First-principles data

r²SCAN+rVV10 gives triclinic AuClF in P$\bar{1}$ a volume of 20 Å³/atom.
DFT (PBE) gives cubic GdPd$_{2}$Pb in Fm$\bar{3}$m a formation energy of -0.7 eV/atom.
DFT (r2SCAN) predicts that hexagonal BaVS3 in P63/mmc has a largest atomic moment of 1.12 μB, a magnetisation of 0.10 T, a size of the spin polarisation at Fermi level of 97 % and a lead of parallel spins over the best other order of 9 meV per magnetic atom.
r²SCAN+U+rVV10 gives monoclinic thallium iron trichloride in C2/c a density of 4.97 g/cm³ and an energy above competing phases of 19 meV/atom.
DFT (r2SCAN) gives tetragonal GdAsSe in P4/nmm (wavelength: 633, thickness: 10) a chroma C* of 19, a share of sunlight that a flat surface absorbs of 48 %, a transmittance of daylight through a film 10 nm thick of 65 %, a width of the hyperbolic range of photon energy of 1.72 eV and a contrast of the reflectance between polarisations at 633 nm of 32 points.
DFT (r2SCAN) predicts that double perovskite Ca$_{2}$ScNbO$_{6}$ has an energy given off on taking up solid Si of 1.30 eV per Si atom and a mass that the first step takes up as Si of 16.5 %.
DFT (r2SCAN) gives Y3Ir in Pnma a volume of 27 Å³/atom.
r²SCAN+D4 predicts that monoclinic Bi$_{4}$Ge$_{5}$Te$_{11}$ in Cm has a volume of 32 Å³/atom.
Measurements on HgO (Pnma) find a band gap of 2.21 eV (300 K). hybrid DFT (HSE06) gives hexagonal mercuric oxide in P3$_{1}$21 a calculated band gap of 2.4 eV.
r²SCAN+rVV10 predicts that monoclinic Na$_{2}$PtP$_{2}$ in P2$_{1}$/c has a formation energy of -0.7 eV/atom.
DFT (r2SCAN) predicts that KURuO6 in F-43m has a formation energy of -2.2 eV/atom.
DFT (PBE) gives hexagonal CrPS$_{3}$ in P6$_{3}$ a largest atomic moment of 2.53 μB, a magnetisation of 0.00 T and a lead of parallel spins over the best other order of -32 meV per magnetic atom.
DFT (r2SCAN) predicts that Y2FeNi6 in R-3m has a net magnetic moment of 0.0 μB/atom.
DFT (r2SCAN) gives hexagonal LuAgIn in P$\bar{6}$2m a bulk modulus of 83 GPa.
DFT (PBE) predicts that Heusler alloy Ru$_{2}$TiGe has a net magnetic moment of 0.0 μB/atom.
In experiments on Ca2Sn (Pnma), the density is 3.47 g/cm³ (single crystal, 273 K). DFT (r2SCAN) gives cubic Ca2Sn in Fm-3m a density of 3.08 g/cm³, an energy above competing phases of 12 meV/atom and a cohesive energy of 3.23 eV/atom.
DFT (r2SCAN) gives EuAu2Si2 in I4/mmm a formation energy of -0.6 eV/atom.
DFT (r2SCAN) gives orthorhombic UBN in Cmcm a shear modulus of 145 GPa and a Young's modulus of 348 GPa.
the free ion's multiplets gives trigonal SmAl2Sn2 in P-3m1 a free f ion's effective moment at 300 K of 1.6 μB.
DFT (r2SCAN) gives hexagonal MgFe$_{2}$Cu$_{6}$Ge$_{4}$ in P6/mmm (remark: the magnetic order is undecided) a largest atomic moment of 3.12 μB, a magnetisation of 0.40 T, a size of the spin polarisation at Fermi level of 54 % and a lead of parallel spins over the best other order of 2.7 meV per magnetic atom.
DFT (PBE) predicts that tetragonal Ni$_{8}$Ga in I4/mmm has a net magnetic moment of 0.4 μB/atom.
DFT (PBEsol) predicts that rhombohedral Bi$_{4}$TeS$_{2}$ in R3m has a formation energy of -0.2 eV/atom.
r²SCAN+rVV10 predicts that tetragonal In$_{2}$ZrBr$_{6}$ in P4/mnc has a density of 4.70 g/cm³, an energy above competing phases of 5 meV/atom and a cohesive energy of 3.48 eV/atom.
DFT (r2SCAN) gives KSrCl3 in Pnma a volume of 32 Å³/atom.